Q: What does PBEsol+DMFT give for trigonal intermetallic Mo2Ru3Co2 (space group P3m1, No. 156)?
A: The maximum PM-phase persistent d-shell moment is 0.810 Bohr magnetons and the largest equal-time local magnetic moment of any d shell is 1.762 Bohr magnetons.

Task: estimate the PBEsol+DMFT result for rhombohedral MnGeTe3 (space group R-3, No. 148).
Answer: maximum PM-phase persistent d-shell moment 3.919 Bohr magnetons and largest equal-time local magnetic moment of any d shell 4.025 Bohr magnetons

Task: estimate the PBEsol+DMFT result for Ag incorporated on the Pd sublattice in monoclinic MnPdO4 (manganese palladium oxide) (space group P21/c, No. 14) (1 in 6).
Answer: maximum PM-phase persistent d-shell moment 2.909 Bohr magnetons and largest equal-time local magnetic moment of any d shell 3.120 Bohr magnetons

Task: estimate the PBEsol+DMFT result for NbVS6 (space group P-1).
Answer: maximum PM-phase persistent d-shell moment 0.237 Bohr magnetons and largest equal-time local magnetic moment of any d shell 1.767 Bohr magnetons

Q: What does PBEsol+DMFT give for a neutral vacancy on the Ni sublattice in tetragonal intermetallic NiCu3 (space group P4/mmm, No. 123) (32-atom cell)?
A: The maximum PM-phase persistent d-shell moment is 0.284 Bohr magnetons and the largest equal-time local magnetic moment of any d shell is 0.995 Bohr magnetons.

Task: estimate the PBEsol+DMFT result for a neutral vacancy on the C sublattice in tetragonal NbAlC (niobium aluminum carbide) (space group P4/nmm, No. 129) (48-atom cell).
Answer: maximum PM-phase persistent d-shell moment 0.094 Bohr magnetons and largest equal-time local magnetic moment of any d shell 1.710 Bohr magnetons

Q: What does PBEsol+DMFT give for triclinic intermetallic Co4PdPt5Ni2 (space group P1, No. 1)?
A: The maximum PM-phase persistent d-shell moment is 1.517 Bohr magnetons, the largest equal-time local magnetic moment of any d shell is 1.882 Bohr magnetons and the quasiparticle mass enhancement is 2.999.

Q: What does PBEsol+DMFT give for Nb substituting for W in hexagonal WC (space group P-6m2) (1 in 18)?
A: The maximum PM-phase persistent d-shell moment is 0.030 Bohr magnetons and the largest equal-time local magnetic moment of any d shell is 1.649 Bohr magnetons.

Task: estimate the PBEsol+DMFT result for tetragonal intermetallic YZrCo2 (space group P4/mmm, No. 123).
Answer: maximum PM-phase persistent d-shell moment 0.469 Bohr magnetons and largest equal-time local magnetic moment of any d shell 1.504 Bohr magnetons

Q: What does PBEsol+DMFT give for a sheet of NbFe2Te3 (space group P21/m) (2 layers)?
A: The maximum PM-phase persistent d-shell moment is 2.354 Bohr magnetons and the largest equal-time local magnetic moment of any d shell is 2.621 Bohr magnetons.

Q: What does PBEsol+DMFT give for the tetragonal Cu2SiSe4 (101) surface (space group I-42m, No. 121) (14.2 Å film)?
A: The maximum PM-phase persistent d-shell moment is 0.029 Bohr magnetons, the largest equal-time local magnetic moment of any d shell is 0.436 Bohr magnetons and the quasiparticle mass enhancement is 1.010.

Task: estimate the PBEsol+DMFT result for Au incorporated on the Pt sublattice (12-fold site) in hexagonal intermetallic CoPt2 (space group P-62m, No. 189) (1 in 18).
Answer: maximum PM-phase persistent d-shell moment 1.589 Bohr magnetons and largest equal-time local magnetic moment of any d shell 1.921 Bohr magnetons

Task: estimate the PBEsol+DMFT result for orthorhombic Sc3FeC4 (scandium iron carbide) (space group Immm, No. 71).
Answer: maximum PM-phase persistent d-shell moment 0.476 Bohr magnetons, largest equal-time local magnetic moment of any d shell 1.793 Bohr magnetons and quasiparticle mass enhancement 1.408

Task: estimate the PBEsol+DMFT result for beta-Cr2N (space group P-31m).
Answer: maximum PM-phase persistent d-shell moment 0.425 Bohr magnetons and largest equal-time local magnetic moment of any d shell 2.040 Bohr magnetons

Task: estimate the PBEsol+DMFT result for the (001) surface of orthorhombic HfCrP (hafnium chromium phosphide) (space group Pnma, No. 62) (3.7 Å film).
Answer: maximum PM-phase persistent d-shell moment 0.785 Bohr magnetons, largest equal-time local magnetic moment of any d shell 2.219 Bohr magnetons and quasiparticle mass enhancement 1.593

Q: What does PBEsol+DMFT give for tetragonal intermetallic FePt2Ni (space group P4/mmm, No. 123)?
A: The maximum PM-phase persistent d-shell moment is 2.817 Bohr magnetons and the largest equal-time local magnetic moment of any d shell is 2.981 Bohr magnetons.

Q: What does PBEsol+DMFT give for tetragonal intermetallic Ti2TaMn3 (space group P4/mmm, No. 123)?
A: The maximum PM-phase persistent d-shell moment is 0.487 Bohr magnetons, the largest equal-time local magnetic moment of any d shell is 1.987 Bohr magnetons and the quasiparticle mass enhancement is 1.377.

Task: estimate the PBEsol+DMFT result for TiWCo4Ru2Al4 (space group Pmm2).
Answer: maximum PM-phase persistent d-shell moment 0.590 Bohr magnetons, largest equal-time local magnetic moment of any d shell 1.567 Bohr magnetons and quasiparticle mass enhancement 1.524

Q: What does PBEsol+DMFT give for orthorhombic intermetallic Fe3Pt4Ni4 (space group Immm, No. 71)?
A: The maximum PM-phase persistent d-shell moment is 2.636 Bohr magnetons and the largest equal-time local magnetic moment of any d shell is 2.849 Bohr magnetons.

Task: estimate the PBEsol+DMFT result for tetragonal Co3Si (cobalt silicide) (space group I4/mmm, No. 139).
Answer: maximum PM-phase persistent d-shell moment 0.513 Bohr magnetons, largest equal-time local magnetic moment of any d shell 1.489 Bohr magnetons and quasiparticle mass enhancement 1.679

Task: estimate the PBEsol+DMFT result for Ti3VO8 (space group Immm).
Answer: maximum PM-phase persistent d-shell moment 0.971 Bohr magnetons and largest equal-time local magnetic moment of any d shell 1.541 Bohr magnetons

Task: estimate the PBEsol+DMFT result for VPd6In (space group P4/mmm).
Answer: maximum PM-phase persistent d-shell moment 1.162 Bohr magnetons and largest equal-time local magnetic moment of any d shell 2.200 Bohr magnetons

Task: estimate the PBEsol+DMFT result for orthorhombic Ba2CuO3 (barium copper oxide) (space group Immm, No. 71).
Answer: maximum PM-phase persistent d-shell moment 0.053 Bohr magnetons and largest equal-time local magnetic moment of any d shell 0.688 Bohr magnetons

Task: estimate the PBEsol+DMFT result for tetragonal intermetallic Ta2Mn (space group I4/mmm, No. 139).
Answer: maximum PM-phase persistent d-shell moment 0.114 Bohr magnetons, largest equal-time local magnetic moment of any d shell 1.788 Bohr magnetons and quasiparticle mass enhancement 1.126

Q: What does PBEsol+DMFT give for a neutral vacancy on the O sublattice (site 2 of 5) in monoclinic Y6TaNbO14 (yttrium tantalum niobium oxide) (space group C2/m, No. 12) (44-atom cell)?
A: The maximum PM-phase persistent d-shell moment is 0.000 Bohr magnetons and the largest equal-time local magnetic moment of any d shell is 1.392 Bohr magnetons.

Q: What does PBEsol+DMFT give for triclinic BaPdI4O12 (space group P1, No. 1)?
A: The maximum PM-phase persistent d-shell moment is 0.037 Bohr magnetons and the largest equal-time local magnetic moment of any d shell is 0.786 Bohr magnetons.

Task: estimate the PBEsol+DMFT result for orthorhombic KNi2TeSe (space group Cmcm, No. 63).
Answer: maximum PM-phase persistent d-shell moment 0.185 Bohr magnetons, largest equal-time local magnetic moment of any d shell 1.021 Bohr magnetons and quasiparticle mass enhancement 1.640

Q: What does PBEsol+DMFT give for Nb incorporated on the Hf sublattice (site 2 of 3) in trigonal Hf3ZrTaS10 (hafnium zirconium tantalum sulfide) (space group P3m1, No. 156) (1 in 9)?
A: The maximum PM-phase persistent d-shell moment is 0.480 Bohr magnetons and the largest equal-time local magnetic moment of any d shell is 1.704 Bohr magnetons.

Q: What does PBEsol+DMFT give for Ag incorporated on the Cr sublattice in L12 CrPt3 (space group Pm-3m, No. 221) (1 in 8)?
A: The maximum PM-phase persistent d-shell moment is 3.616 Bohr magnetons and the largest equal-time local magnetic moment of any d shell is 3.839 Bohr magnetons.

Task: estimate the PBEsol+DMFT result for Cd substituting for Fe in MgFeC2O6 (space group R-3) (1 in 4).
Answer: maximum PM-phase persistent d-shell moment 3.875 Bohr magnetons and largest equal-time local magnetic moment of any d shell 3.891 Bohr magnetons

Q: What does PBEsol+DMFT give for Mo3VS6Se2 (space group Cm)?
A: The maximum PM-phase persistent d-shell moment is 0.258 Bohr magnetons and the largest equal-time local magnetic moment of any d shell is 1.793 Bohr magnetons.

Q: What does PBEsol+DMFT give for orthorhombic RhAsS (space group Pca21, No. 29)?
A: The maximum PM-phase persistent d-shell moment is 0.035 Bohr magnetons and the largest equal-time local magnetic moment of any d shell is 1.178 Bohr magnetons.